{"compound": "hydroxylated α-cristobalite SiO2(101) (single silanols, 4.9 OH/nm²)", "system": "band of the O-H stretch of weakly hydrogen-bonded OH bonded to Si (the lower in wavenumber of 2 such; one mode per cell) at the reacting site before the step O-H* + Ru(EtCp)(dmpd) → O-Ru(EtCp)* + Hdmpd (dmpd = 2,4-dimethylpentadienyl), 1.6 nm² supercell", "method": "PBEsol", "remark": "not checked against measurements", "infrared intensity (per cell, field normal to the surface) [km/mol]": 15}
{"compound": "bare α-Al2O3(0001)", "system": "F atom (bonded to S; F-S 1.54 Å) of intact adsorbed SF4, coverage 0.73 per nm²", "method": "HSE06 ΔSCF on r²SCAN+rVV10 geometries", "remark": "its lab check passed, but had no case like this; partly dissociated, with a bond stretched by over 18%; at best metastable, as a reacted form is lower; less sure, as electrons probably drifted into a level that the hole pulls down", "core-level F 1s binding energy (from the vacuum level of the adsorbate-free surface, calibrated to one measured line) [eV]": 694.00}
{"compound": "reaction MoCp2* → Mo(Cp)* + (Cp)* on Mo/Si-terminated tetragonal MoSi2(110)", "method": "RPBE//rev-vdW-DF2", "remark": "this method puts whole depositions too far uphill", "reaction energy (each species adsorbed separately) [eV]": 0.07}
{"compound": "amorphous In-Zn-O with In:Zn = 1:2", "system": "In atom (bonded to 5 O; 3.70 Å from the defect) at interstitial H (charge +1; as a hydroxyl; nearest metals Zn at 2.4 Å, Zn at 2.4 Å, Zn at 2.5 Å, Zn at 2.6 Å and In at 2.8 Å)", "method": "r2SCAN", "remark": "not checked against measurements; a learned potential made the glass; without the cell's charged background, about 0.2 eV higher per unit of positive charge; with the core hole its sign may differ", "initial-state In 1s binding-energy shift (relative to its element's mean in the defect-free film) [eV]": 0.18, "initial-state In 1s binding-energy shift (relative to the same atom without the defect) [eV]": 0.02}
{"compound": "zinc blende AlN with Li on 8.33% of the cation sites and Si on 16.7% of the cation sites", "system": "stress-free, one quasi-random Al36Si8Li4N48 cell", "method": "HSE06 on r²SCAN+rVV10 geometries", "remark": "not checked against measurements", "energy relative to the wurtzite phase [meV per formula unit]": 90.9}
{"compound": "gaseous Ga(CF3)2", "system": "name: bis(trifluoromethyl)gallium", "method": "binary-encounter-Bethe (BEB) theory on Hartree-Fock orbitals with an ωB97M-V threshold", "remark": "this method missed its lab check", "peak total electron-impact ionization cross section [Å²]": 10.9}
{"compound": "amorphous In-Ga-O with In:Ga = 1:2", "system": "O atom (bonded to 1 In and 2 Ga; 1.67 Å from the defect) at interstitial H (charge -1; as a hydroxyl; nearest metals Ga at 2.4 Å, In at 2.6 Å, Ga at 2.7 Å, Ga at 2.8 Å and Ga at 3.1 Å)", "method": "r2SCAN", "remark": "not checked against measurements; a learned potential made the glass; metals trap two of the electrons, and in HSE06 such forms are almost never as stable as charge +1; includes a lasting rearrangement of the glass; without the cell's charged background, about 0.2 eV higher per unit of positive charge; with the core hole its sign may differ", "initial-state O 1s binding-energy shift (relative to its element's mean in the defect-free film) [eV]": -0.25, "initial-state O 1s binding-energy shift (relative to the same atom without the defect) [eV]": 0.25}
{"compound": "clean (10-10) face of AlN", "system": "reaction GeH4(g) → GeH3* + H* (dissociative adsorption; GeH3 goes to the Al atom and H to the N atom) at two top atoms that face each other across a trough (bare Al and bare N), surface cell area 1.23 nm²", "method": "transition-state theory on RPBE//r²SCAN+rVV10", "remark": "r2SCAN+rVV10 missed its lab check on barriers", "log10 of the rate of crossing the barrier in s⁻¹ (from the gas at 1 Torr, per free site, 1100 °C)": 2.1, "log10 of the rate of crossing the barrier in s⁻¹ (from the gas at 1 Torr, per free site, 1350 °C)": 2.4, "log10 of the rate of crossing the barrier in s⁻¹ (from the gas at 1 Torr, per free site, 1600 °C)": 2.6}